We ran HSE06 on polar orthorhombic (Pca21) ZrO2 with Y on 12.5% of the cation sites and W on 6.25% of the cation sites (stress-free, one quasi-random Zr26Y4W2O64 cell, single domain, axis 1 the long one and 3 along the polarization as counted from fluorite) (remark: not checked against measurements) and found that its d33 piezoelectric coefficient is -2.3 pm/V, its d31 piezoelectric coefficient is -7.7 pm/V, its d32 piezoelectric coefficient is -2.2 pm/V, its d15 piezoelectric coefficient is -6.7 pm/V, its d24 piezoelectric coefficient is 5.8 pm/V and its effective thin-film piezoelectric constant d33,f, clamped in plane, along c is -4.68 pm/V.
We ran HSE06-D3(BJ)//r2SCAN+rVV10 on the reaction [C7H5O2]* + MoCl5 → Cl* + [C7H5O2]MoCl4 at a full inhibitor layer of benzoic acid (bound by PhCOOH + NH2* → C7H5O2* + NH3; 4.3 per nm²), less one molecule per cell, on amorphous Si3N4 with 4.3 NH2 and 4.3 NH per nm² (1.16 nm² cell) (remark: not checked against measurements; its edge-sharing tetrahedra may be unusually reactive; one patch of a glass that a learned potential made; the slab has a lower form) and found that its transition-state level, with the zero of energy at the separated reactants is 1.51 eV, its final-state energy with products adsorbed, relative to reactants at infinite separation is -0.43 eV and its reaction energy from the separated reactants to the separated products is 0.29 eV.
We ran r2SCAN on an O atom (bonded to 2 In, 1 Ga and 1 Zn; 2.95 Å from the defect) at an O vacancy (charge 0; the missing O was bonded to 2 In and 2 Ga; nearest metals In at 1.6 Å, Ga at 2.0 Å, Ga at 2.4 Å, In at 2.6 Å and Zn at 2.9 Å) in amorphous InGaZnO4 (remark: such values missed their lab check; a learned potential made the glass) and found that its ¹⁷O quadrupolar coupling constant C_Q is 1.89 MHz and its asymmetry η_Q of the quadrupole coupling tensor is 0.56.
When substitutional Y in diamond cubic Si (charge 0, spin 1/2, about C1 symmetry, nucleus: Y with 6 Si at 2.70 to 3.31 Å, part of the defect, 2.8 Å from the atom with the most spin) is calculated with PBEsol on HSE06 geometries (remark: sensitive to the k-mesh), the net unpaired spin inside the atomic Voronoi polyhedron is 0.053 electrons.
When AlH(CH3)F adsorbed on Al/Ir-terminated IrAl(110) is calculated with optB88-vdW//rev-vdW-DF2 (remark: the same calculation in rev-vdW-DF2 missed its lab check; a bond is so stretched that an adsorbate may be little more than its pieces), the adsorption energy (negative values indicate binding) is -3.09 eV and the formation energy referenced to solid Al and gas-phase CH4, HF and H2 is -3.61 eV.
We ran ωB97M(2)//PBE0-D3(BJ) on the gas-phase reaction SiH3(NEt2) + HF → SiH3F + HNEt2 (remark: not checked against measurements; the barrier from the reactants' complex may be much higher) and found that its single-step enthalpy barrier at 298 K from separated reactants is 6.6 kJ mol⁻¹.
When the reaction MoCl4(g) + 4 SiH(CH3)3(g) → Mo(s) + 4 SiCl(CH3)3(g) + 2 H2(g) is calculated with ωB97M-V with measured sublimation enthalpies (remark: this method missed its lab check), the enthalpy of reaction at 298 K is -4.82 eV.
We ran DD-PBE0 on a single N-for-O substitution in an amorphous oxide with cation composition In:Ga:Zn = 2:1:2 (site-averaged value) (remark: a learned potential made the glass; not checked against measurements, and a related check on crystals missed; a single hole may be bound too weakly) and found that its correlation energy U is -0.12 eV.
We ran PBE0-D3(BJ)//ωB97X-D3(BJ) on the gas-phase dissociative ionization e⁻ + SiH(OMe) → SiH⁺ + OCH3 + 2 e⁻ (remark: not checked against measurements) and found that its thermochemical threshold E_th(0 K) is 12.49 eV.
We ran B2GP-PLYP-D3(BJ)//ωB97X-D3(BJ) on the TaCl3 + F⁻ channel of DEA to gaseous TaFCl3 (remark: not checked against measurements; a ground state's spin is unsure) and found that its thermochemical threshold E_th(0 K) is 2.51 eV.
We ran r2SCAN on an extra Sb atom in amorphous SiO2 (charge +1, mean over cells' lowest sites) (remark: a learned potential made the glass) and found that its q_Bader(Sb) is 0.95 e and its net spin moment is 1.5 Bohr magnetons.
We ran HSE06 (partly with r2SCAN force constants) + T-matrix and Boltzmann transport on a Hf-for-Ge substitution in zinc-blende Ge0.5Si0.5 (space group F-43m) (ordered cell, q = 0, Hf relaxed off-site, n_def = 1e20 cm⁻³) (remark: the same calculation in r2SCAN missed its lab check; from a small supercell, whose images affect the defect strongly; the real, disordered material conducts heat much less well) and found that its lattice thermal conductivity κ_L at 200 K is 40.0 W m-1 K-1, its lattice thermal conductivity κ_L at 400 K is 25.0 W m-1 K-1 and its lattice thermal conductivity κ_L at 600 K is 19.7 W m-1 K-1.
We ran r2SCAN+rVV10 on wurtzite ZnO with Ca on 8.33% of the cation sites ((0001) film at +2% biaxial strain, one quasi-random Zn44Ca4O48 cell) and found that its average Born effective charge of Zn perpendicular to the c axis is 2.10 e, its mean Z*_33 of Zn (3 ∥ c) is 2.10 e, its average Born effective charge of Ca perpendicular to the c axis is 2.25 e, its mean Z*_33 of Ca (3 ∥ c) is 2.40 e, its average Born effective charge of O perpendicular to the c axis is -2.11 e and its mean Z*_33 of O (3 ∥ c) is -2.13 e.
We ran LAK on r2SCAN geometries on a Ga atom (neighbours O at 1.91, 1.94, 1.94, 1.94 and 2.03 Å; nearest metal Ga at 2.87 Å; 2.43 Å from the defect) at an O vacancy (charge +1; the missing O was bonded to 2 Ga; nearest metals Ga at 1.9 Å, Ga at 2.4 Å, Zn at 2.7 Å, Ga at 2.9 Å and Zn at 3.0 Å) in In-Ga-Zn oxide (amorphous, 1:4:1 metal atomic ratio) (remark: not checked against measurements; a learned potential made the glass; the isotropic part lacks core polarization; this form is never the stable one in HSE06) and found that its isotropic hyperfine parameter for ⁶⁹Ga is 52.1 MHz, its smallest-magnitude principal value of the ⁶⁹Ga hyperfine tensor is 46.3 MHz, its principal ⁶⁹Ga hyperfine coupling constant of intermediate magnitude is 46.4 MHz and its principal value of A(⁶⁹Ga) with the largest magnitude is 63.6 MHz.
When the In + In system (two neutral atoms in free space) (collision: head-on, energy: CM frame, electronic state: lowest found) is calculated with scalar-relativistic PBE0 (remark: not checked against measurements), the minimum interatomic separation R_min in a collision at 1 eV is 2.151 Å, the minimum interatomic separation R_min in a collision at 3 eV is 2.005 Å, the minimum interatomic separation R_min in a collision at 10 eV is 1.767 Å, the minimum interatomic separation R_min in a collision at 30 eV is 1.514 Å, the minimum interatomic separation R_min in a collision at 100 eV is 1.236 Å and the minimum interatomic separation R_min in a collision at 300 eV is 0.980 Å.
When the reaction cyclo[C(CH3)CH2CH2CH2CH2]* → cyclo[C(CH3)CH2CH2CH2CH]* + H* on Si-terminated ZrSi2(021) (axes c < a < b) is calculated with harmonic transition-state theory on rev-vdW-DF2 (remark: this method missed its lab check on barriers), the log10 of the forward rate constant in s⁻¹ at 200 °C is 0.5, the log10 of the forward rate constant in s⁻¹ at 300 °C is 2.5, the log10 of the forward rate constant in s⁻¹ at 400 °C is 4.0 and the log10 of the reverse reaction rate per site in s⁻¹ at unit coverages and 300 °C is 2.1.
We ran r2SCAN on interstitial H in amorphous In-Ga-Zn oxide (In:Ga:Zn = 1:2:1) (171-atom sample no. 5) (remark: a learned potential made the glass; not checked against measurements) and found that its average energy across every O site relative to the most stable form found, +1 charge state is 0.66 eV and its spread (standard deviation) of the site energies over all O sites, charge state +1 is 0.32 eV.
We ran HSE06 on Br_N in free-standing monolayer h-BN (remark: not checked against measurements) and found that its formation energy when neutral (from solid Br and N2 gas) is 5.29 eV.
When a free-standing 0.74 nm thick (111) film of NiAl (space group Pm-3m) (9 atomic layers, both faces Al-terminated, with 7.1 O atoms/nm² adsorbed in an ordered layer on the top face, 300 K, current along [1-21]) is calculated with r2SCAN (remark: not checked against measurements), the ballistic conductance per unit width is 4.70 G₀/nm, the ballistic conductance per unit area is 0.490 ×10¹⁵ S/m², the specific ballistic conductance (G/A) divided by its bulk value is 0.468, the relative conductivity σ/σ_bulk (constant-τ approximation, same τ for both) is 0.405 and the ballistic conductance ratio G/G_clean (same crystallographic direction) is 0.518.
We ran RPBE//rev-vdW-DF2 on RuF5 on the (0001) surface of ruthenium (remark: the same calculation in rev-vdW-DF2 missed its lab check on binding energies) and found that its ΔG_ads (harmonic approximation, 200 °C, 10 Pa) is -1.39 eV, its ΔG_ads (harmonic approximation, 300 °C, 10 Pa) is -1.10 eV and its ΔG_ads (harmonic approximation, 400 °C, 10 Pa) is -0.82 eV.
We ran r2SCAN+rVV10 on Hf(NMe2)4 adsorbed on bare GaAs(110) (molecular adsorbate, areal density 0.74 nm⁻²) and found that its deformation energy of the substrate is 0.81 eV, its adsorbate deformation energy is 1.41 eV, its interaction term of the adsorption energy, with adsorbate and surface in their deformed geometries is -4.25 eV and its E_ads,nl (nonlocal dispersion part of the adsorption energy) is -0.88 eV.
We ran r2SCAN on a Zn atom (bonded to 4 O; 2.36 Å from the defect) at interstitial H (charge +1; as a hydroxyl; nearest metals Zn at 2.3 Å, Zn at 2.4 Å, Zn at 2.4 Å, Zn at 2.6 Å and Zn at 2.6 Å) in amorphous indium zinc oxide with an atomic In:Zn ratio of 1:3 (remark: not checked against measurements; a learned potential made the glass; without the cell's charged background, about 0.2 eV higher per unit of positive charge; with the core hole its sign may differ) and found that its initial-state ΔBE(Zn 1s) vs. the Zn mean in the defect-free film is 0.02 eV and its Zn 1s binding energy shift in the initial-state approximation, relative to the same atom without the defect is 0.17 eV.
When RhAl (space group Pm-3m) (Al excess of 0.2 at.%) is calculated with RPBE + transition-state theory with r2SCAN vibrations (remark: the same calculation in r2SCAN missed its lab check on diffusion in compounds; a lower path may exist), the E_a(D_f.u., 300 °C) for net transport of whole formula units, non-tracer is 3.46 eV, the log10 D of whole formula units (D in cm²/s, net transport, not tracer) at 100 °C is -47.8, the log10 D of whole formula units (D in cm²/s, net transport, not tracer) at 300 °C is -31.5 and the log10 D of whole formula units (D in cm²/s, net transport, not tracer) at 400 °C is -27.0.
When CsCl-type LiAg (space group Pm-3m) is calculated with PBEsol + Boltzmann transport (remark: the same calculation in r2SCAN missed its lab check), the phonon contribution to the electrical resistivity at 295 K is 7.14 μΩ·cm, the phonon contribution to the electrical resistivity at 373 K is 9.18 μΩ·cm and the phonon contribution to the electrical resistivity at 673 K is 16.7 μΩ·cm.
When the Zr + Ag system (two neutral atoms in free space) (collision: head-on, energy: CM frame, electronic state: lowest found) is calculated with scalar-relativistic ωB97M-V (remark: not checked against measurements), the minimum interatomic separation R_min in a collision at 1000 eV is 0.686 Å and the minimum interatomic separation R_min in a collision at 3000 eV is 0.4843 Å.
We ran LAK on r2SCAN geometries on a Zn atom (bonded to 4 O; 2.39 Å from the defect) at interstitial H (charge -1; as a hydroxyl; nearest metals Zn at 2.4 Å, Zn at 2.6 Å, Zn at 2.7 Å, Zn at 2.7 Å and Zn at 2.9 Å) in amorphous indium zinc oxide with an atomic In:Zn ratio of 1:1 (remark: such values missed their lab check; a learned potential made the glass; it may ionize in a larger cell; metals trap two of the electrons, and in HSE06 such forms are almost never as stable as charge +1; includes a lasting rearrangement of the glass) and found that its ⁶⁷Zn NQCC (C_Q) is 18.0 MHz.
When ordinary Al–O bond in the vicinity of the interface of amorphous Al2O3 on amorphous InGaZn4O7 (1.3 Å into the amorphous Al2O3 from interface 2, total charge 0, reaction: among the atoms of Al-O + HF, a step that breaks Ga-O, In-O, Zn-F, Zn-O, O-Al, O-H, Al-O and Al-O and forms In-O, Zn-O, O-Al, O-H, O-Al, Al-O, Al-F and Al-F) is calculated with r2SCAN (remark: one path at one site in one model; a more direct path may be much lower; more than one step, with one saddle converged; only H's modes are counted, with one too many at the saddle; not checked against measurements), the zero-point vibrational energy (ZPVE) correction to the forward barrier height, with H is 0.001 eV, the ΔE_ZPE‡ (forward, D) is 0.001 eV, the zero-point energy correction to the reverse barrier for hydrogen is -0.021 eV, the ΔZPE‡_rev (D) is -0.015 eV, the ΔE_ZPE (reaction, H) is 0.022 eV and the reaction-energy shift from zero-point motion for ²H is 0.016 eV.
We ran HSE06 on tetragonal (P42/nmc) ZrO2 co-doped with 6.25 at.% In and 6.25 at.% Ta (cation basis) (fully relaxed, single Zr28In2Ta2O64 SQS) (remark: not checked against measurements) and found that its average high-frequency dielectric constant ε_∞ is 4.72.
When the reaction H(g) + Cl* → HCl(g) (abstraction by a radical) at a surface Ge atom on Cl-covered Ge(111) (surface cell area 1.25 nm²) is calculated with transition-state theory on HSE06-D3(BJ)//r2SCAN+rVV10 (remark: r2SCAN+rVV10 missed its lab check on barriers), the log10(rate/s⁻¹) per free site from the gas at 1 Torr, 300 °C is 5.1, the log10(rate/s⁻¹) per free site from the gas at 1 Torr, 400 °C is 5.3 and the log10(rate/s⁻¹) per free site from the gas at 1 Torr, 500 °C is 5.5.
We ran r2SCAN-D4//PBE0-D3(BJ) on the gas-phase reaction [GaH2(OH)]2 → 2 GaH2(OH) (remark: not checked against measurements) and found that its dissociation enthalpy ΔH at 298 K is 182.2 kJ mol⁻¹.
When the Xe + Ir system (two neutral atoms in free space) (collision: head-on, energy: CM frame, electronic state: lowest found) is calculated with scalar-relativistic r2SCAN (remark: not checked against measurements; lacks spin-orbit coupling, which matters here), the minimum interatomic separation R_min in a collision at 1 eV is 2.185 Å, the minimum interatomic separation R_min in a collision at 3 eV is 2.017 Å, the minimum interatomic separation R_min in a collision at 10 eV is 1.794 Å, the minimum interatomic separation R_min in a collision at 30 eV is 1.551 Å and the minimum interatomic separation R_min in a collision at 100 eV is 1.276 Å.
When the reaction Ti(N(CH3)2)2Cl* + AlH3Cl* → TiH(N(CH3)2)2Cl* + AlH2Cl* on Al-terminated Al3Ti(110) is calculated with harmonic transition-state theory on RPBE//rev-vdW-DF2, the log₁₀(k_1/s⁻¹), forward step, per site with θ = 1 for each adsorbed reactant, T = 200 °C is 7.3, the log₁₀(k_1/s⁻¹), forward step, per site with θ = 1 for each adsorbed reactant, T = 300 °C is 8.3, the log₁₀(k_1/s⁻¹), forward step, per site with θ = 1 for each adsorbed reactant, T = 400 °C is 8.9 and the log10 of the reverse reaction rate per site in s⁻¹ at unit coverages and 300 °C is 6.9.